Compound, Symmetry, Case, experimental value, Functional, Remark, Result
Co5 Mn1 Zn2, I4/mmm, "(100) face, 10.0 Å film", -, r2SCAN meta-GGA, -, magnetic moment 1.48 μB/atom
calcium tungstate (CaWO4), I41/a, -, formation enthalpy -392.5 kcal/mol (298 K), vdW-DF-C09, doubtful: it includes the strain energy of another functional's geometry, formation energy per atom -2.91 eV/atom
2H-WTe2, P63/mmc, "Ca substituting for W, 1 in 8", -, rVV10, -, calculated HOMO-LUMO energy gap ΔEHL 0.000 eV
PtAu5Zn2, R3m, middle pair, -, r2SCAN meta-GGA, doubtful, density of electronic states g(E) within roughly 0.4 eV on either side of the Fermi level 0.326 states/eV per atom; pair interaction energy (negative = attractive) 0.235 eV
CoGaGe, F-43m, -, -, BEEF-vdW, -, density of electronic states g(E) within roughly 0.2 eV on either side of the Fermi level 0.640 states/eV per atom; ⟨vF⟩ 6.000 10⁵ m/s
Cu1 La3 N3, P4/mmm, -, -, r2SCAN+SOC, -, density of electronic states g(E) within roughly 0.4 eV on either side of the Fermi level 0.216 states/eV per atom
ScZnIn2, Cmcm, "neutral In vacancy, 32-atom cell", -, r2SCAN+SOC, -, density of electronic states g(E) within roughly 0.4 eV on either side of the Fermi level 0.458 states/eV per atom
Nb6 S3 Se2 Si3 Te1, P31m, -, -, r2SCAN+D3(BJ), -, formation energy per atom -0.69 eV/atom
Br6 Ga2 Pb1, R3, -, -, MACE-MPA-0+D3(BJ) (machine-learned potential), -, V/N 33.5 Å³/atom
YCuS2, P212121, "(001) surface, 18.5 Å film", -, HISS, -, valence band maximum below the vacuum level 6.62 eV
Bi2 Ni1, Pa-3, "(110) face, 4.6 Å film", -, vdW-DF3-opt1, doubtful: it includes the strain energy of another functional's geometry, surface energy σ 0.52 J m-2
In1 La8 Mg2, C2/m, "(001) face, 22.8 Å film", -, SOGGA, -, density of electronic states g(E) within roughly 0.2 eV on either side of the Fermi level 1.227 states/eV per atom
Rh6 V1 Zr1, P4/mmm, -, -, r2SCAN meta-GGA, -, lattice parameter a 3.850 Å; unit cell dimension c 7.723 Å
Ir7Cu, Fm-3m, "Au substituting for Cu, 1 in 4", -, HSE06 hybrid DFT, -, energy of substitution 1.33 eV
Sr7In3O2, P2/m, "Bi substituting for In (next to 2 In and 10 Sr), 1 in 6", -, SCAN+rVV10, doubtful: it includes the strain energy of another functional's geometry, energy of substitution -0.57 eV
Mn1 Se4 Sn1, -, 2D slab, -, GGA-PBEsol, -, density of electronic states g(E) within roughly 0.4 eV on either side of the Fermi level 0.311 states/eV per atom; spin polarization ratio near the Fermi energy -17.34 %; maximum spin magnetic moment on a single atom 2.804 μB
Al1 Pt1 Ta1, F-43m, "(110) face, 10.6 Å film", -, r2SCAN meta-GGA, -, work function φ 4.36 eV
Mo1 Nb2 Zn1, P4/mmm, "(110) face, 6.9 Å film", -, PET-OMat-S (machine-learned potential), -, surface energy σ 2.06 J m-2
P1 Ru1 Sr1 Zn1, P4/nmm, "(100) face, 11.8 Å film", -, r2SCAN+D3(BJ)-ATM, -, density of electronic states g(E) within roughly 0.2 eV on either side of the Fermi level 0.413 states/eV per atom
Bi1 Ca1 Mg2 P1, P3m1, "(11-20) face, 8.9 Å film", -, optPBE-vdW, -, valence band maximum below the vacuum level 4.41 eV
Ga1 Sn2 Y6, P-62m, "neutral missing tin atom, 27-atom cell", -, SOGGA11, -, density of electronic states g(E) within roughly 0.4 eV on either side of the Fermi level 1.346 states/eV per atom
BaSrZnAl, R3m, -, -, MACE-MPA-0 (machine-learned potential), doubtful: it relaxed to a cell whose proportions differ from the given one's by over 8%, V/N 38.6 Å³/atom
Fe1 O1 Pd1 Te1, P4/nmm, "(100) face, 7.7 Å film", -, PBEsol+DMFT, -, largest screened d-shell local moment in the paramagnetic phase 3.360 μB; instantaneous d-shell moment (maximum over sites) 3.457 μB
Cl1 Li1 O2, P42/ncm, "2D slab, 1 layer", -, HSE06+D3, -, calculated smallest valence-to-conduction band gap at the same k-point 5.446 eV